{"compound": "TiSi2Se6", "space_group": "P-31m", "method": "vdW-DF2", "formation energy per atom [eV atom⁻¹]": -0.36}
{"compound": "AgCuCdSiTe4", "space_group": "I-4, tetragonal", "system": "(110) in-plane biaxial strain of -1%", "method": "HSE06 hybrid DFT", "lowest Γ-point phonon frequency excluding acoustic modes (imaginary reported as negative) [cm⁻¹]": 35.73}
{"compound": "TaW2MoP4", "space_group": "C2, monoclinic", "method": "optB88-vdW", "average volume per atom [Å³/atom]": 15.1}
{"compound": "Rb2VCl3F", "space_group": "Immm, orthorhombic", "method": "r2SCAN meta-GGA", "remark": "not the ground state", "total magnetic moment per atom [μB per atom]": 0.43}
{"compound": "CaMg2CdO4", "space_group": "Cmmm", "method": "HSE06 hybrid DFT", "calculated band gap [eV]": 3.80}
{"compound": "ordered In0.75Al0.25As", "space_group": "R3m, rhombohedral", "system": "uniaxial strain ε = +0.8% along [11-20]", "method": "DFT (PBEsol)", "average volume per atom [Å³/atom]": 26.9}
{"compound": "MnGa2Se4", "space_group": "I-4", "method": "r2SCAN meta-GGA", "lowest Γ-point phonon frequency excluding acoustic modes (imaginary reported as negative) [cm⁻¹]": 75.48}
{"compound": "CaB2S4", "space_group": "Cccm, orthorhombic", "method": "SevenNet-0 (machine-learned potential)", "bulk modulus K [GPa]": 41}
{"compound": "GaAl2BN4", "space_group": "P3m1, trigonal", "method": "DFT (PBEsol)", "polycrystalline transverse sound velocity [km/s]": 4.734, "θ_D^el [K]": 742.5}
{"compound": "Ir3Ge", "space_group": "I4/mcm, tetragonal", "method": "PET-OMAD-S (machine-learned potential)", "elastic tensor component C44 [GPa]": 108.7, "Poisson's ratio from the Hill-averaged bulk and shear moduli": 0.312, "aggregate compressional wave velocity V_P [km/s]": 4.891, "polycrystalline transverse sound velocity [km/s]": 2.555, "θ_D^el [K]": 352.2}
{"compound": "ordered Hg0.25Cd0.75O", "space_group": "Pmmm, orthorhombic", "system": "uniaxial strain ε = +1.5% along [010]", "method": "BEEF-vdW", "lowest Γ-point phonon frequency excluding acoustic modes (imaginary reported as negative) [cm⁻¹]": 70.04}
{"compound": "Hf5Se", "space_group": "C2/m, monoclinic", "method": "r2SCAN meta-GGA", "remark": "without LO-TO splitting", "highest Γ-point phonon frequency [cm⁻¹]": 165}